DFT results

r2SCAN+rVV10 predicts that the reaction EtSH → SEt* + H* (by S-H scission; EtSH = ethanethiol) on Ru(0001) (clean surface) (1.01 nm² supercell) has a dTS(S–H) of the bond cleaved in the reaction of 1.42 Å, a lower bound on the saddle-point imaginary frequency of 107 cm⁻¹ and a zero-point correction to the activation energy measured from the separated reactants of -0.01 eV.